DFT results

Crystal, System, Method, Remark, Result
"Cl-covered Ta(110) at a coverage of 19.6 Cl atoms/nm², starting from the clean surface", "reaction 1/2 Cl2(g) → Cl(surface), 0.92 nm² supercell", r2SCAN+rVV10, "this method missed its lab check; a rebuilt layer, which a real surface needn't reach", mean reaction energy (from zero up to this coverage) -2.33 eV; mean reaction energy (from 13.0 per nm² up to this coverage) -1.13 eV
"S-covered Ag(111) at a coverage of 10.4 S atoms/nm², starting from the clean surface", "reaction S(g) → S(surface), 0.86 nm² supercell", r2SCAN+rVV10, "this method missed its lab check; a rebuilt layer, which a real surface needn't reach", mean reaction energy (from zero up to this coverage) -3.65 eV
"initially bare anatase TiO2(001), after replacing 5.5 O per nm² by 2 Br each", "reaction O(surface) + 2 HBr(g) → 2 Br(surface) + H2O(g), 1.28 nm² cell", HSE06//r2SCAN+rVV10, "not checked against measurements; a rebuilt layer, which a real surface needn't reach; the starting surface has a lower form", mean reaction energy (from zero up to this coverage) -1.07 eV; mean reaction energy (from 3.1 per nm² up to this coverage) -0.34 eV
initially clean monoclinic WO3(001) with 1.8 O per nm² each replaced by 2 Cl, "reaction O(surface) + 2 HCl(g) → 2 Cl(surface) + H2O(g), 1.08 nm² supercell", HSE06//r2SCAN+rVV10, not checked against measurements, mean reaction energy (from zero up to this coverage) -0.12 eV; mean reaction energy (from 0.9 per nm² up to this coverage) -0.35 eV
"initially bare Pd(111), after adsorbing 1.3 F per nm²", "reaction F(g) → F(surface), 0.79 nm² cell", rev-vdW-DF2//r2SCAN+rVV10, r2SCAN+rVV10 missed its lab check; its electronic state is in doubt; r2SCAN+rVV10's magnetism here may be an artefact, mean reaction energy (from zero up to this coverage) -3.34 eV
Cl-terminated Ge(100)-(2×1) (one Cl on each dimer atom) after adsorption of 1.6 O per nm², "reaction O(g) → O(surface), 1.28 nm² supercell", rev-vdW-DF2//r2SCAN+rVV10, "r2SCAN+rVV10 missed its lab check on metals; a rebuilt layer, which a real surface needn't reach", mean reaction energy (from zero up to this coverage) -5.46 eV
"diamond(100)-(2×1), with one H on each dimer atom, after replacing 4.0 H per nm² by Br", "reaction H(surface) + HBr(g) → Br(surface) + H2(g), 1.01 nm² supercell", r2SCAN+rVV10, this method missed its lab check on metals, mean reaction energy (from zero up to this coverage) 0.56 eV; mean reaction energy (from 1.0 per nm² up to this coverage) 0.57 eV
"α-quartz SiO2(10-10) with 7.6 vicinal silanols per nm², after replacing 0.8 OH per nm² by F", "reaction OH(surface) + 1/2 F2(g) → F(surface) + 1/2 O2(g) + 1/2 H2(g), 1.31 nm² cell", RPBE//r2SCAN+rVV10, not checked against measurements, mean reaction energy (from zero up to this coverage) -0.56 eV